First-principles data

Compound	Space group	System	Functional	Remark	Result
CrNb2O6	P42/mnm	-	r²SCAN+U	-	phonon contribution to the Helmholtz free energy (T = 50 K) 69 meV atom⁻¹; phonon contribution to the Helmholtz free energy (T = 100 K) 68 meV atom⁻¹; phonon contribution to the Helmholtz free energy (T = 200 K) 60 meV atom⁻¹; phonon contribution to the Helmholtz free energy (T = 298 K) 46 meV atom⁻¹; phonon contribution to the Helmholtz free energy (T = 600 K) -33 meV atom⁻¹; phonon contribution to the Helmholtz free energy (T = 1000 K) -194 meV atom⁻¹
monoclinic (VO)₂F₄·3H₂O	C2/c	-	r²SCAN+U+rVV10 and HSE06	-	ε∞ 2.50; phonon contribution to the static permittivity 3.15; refractive index n 1.58; birefringence Δn 0.063; sub-bandgap reflectance 0.051; electronic polarizability 12.4 Å³ per formula unit
hexagonal PrCd₃P₃	P6₃/mmc	-	r²SCAN + spin-orbit coupling	The undoped crystal's own electrons and holes change the coefficient by 10 μV/K or more up to 10¹⁸ per cm³ at 600 K and up to 10¹⁹ at 900 K, and the second set's often at heavier doping and lower temperature too. Those values hang on the gap, and on giving electrons and holes the same relaxation time. r2SCAN usually makes a gap too narrow. In the DFT code and without spin-orbit coupling, HSE06 gives these bands a gap of 0.98 eV	Seebeck coefficient along a at zero doping and T = 300 K 66 μV K⁻¹; Seebeck coefficient along a at zero doping and T = 600 K 6 μV K⁻¹; Seebeck coefficient along a at zero doping and T = 900 K -8 μV K⁻¹
tetragonal AuGaSe₂	P4₂/m	calculated at 300 K	r²SCAN+rVV10	-	phonon thermal conductivity in the a direction inside one 100 nm grain 1.3 W/m·K; b-axis κph within one 100 nm crystallite 1.3 W/m·K; lattice thermal conductivity κL of an individual 100 nm crystallite along the c axis 2.9 W/m·K
trigonal LaInWO₆	P-31c	mobile electrons	HSE06 + spin-orbit coupling	-	300 K Seebeck coefficient when doped to 1e+18 carriers per cubic centimeter -487 μV K⁻¹; 300 K Seebeck coefficient when doped to 1e+19 carriers per cubic centimeter -292 μV K⁻¹; 300 K Seebeck coefficient when doped to 1e+20 carriers per cubic centimeter -120 μV K⁻¹; 300 K Seebeck coefficient when doped to 1e+21 carriers per cubic centimeter -50 μV K⁻¹
tetragonal SrAg₂O₄	I4₁/a	-	r²SCAN	without LO-TO splitting	highest Γ-point phonon frequency 602 1/cm
tetragonal CsMnAs	P4/nmm	-	r²SCAN+rVV10	-	per-axis rms displacement of Cs atoms from equilibrium at 0 K 0.046 Å; per-axis rms displacement of Mn atoms from equilibrium at 0 K 0.048 Å; per-axis rms displacement of As atoms from equilibrium at 0 K 0.044 Å
rhombohedral CaAl₂O(BO₃)₂	R-3c	calculated at 300 K	r²SCAN	-	cubic-to-harmonic force ratio in percent at classical thermal displacements 13; four-phonon percentage of the total scattering rate of heat-carrying phonons 25; coherence contribution to lattice thermal conductivity in percent 13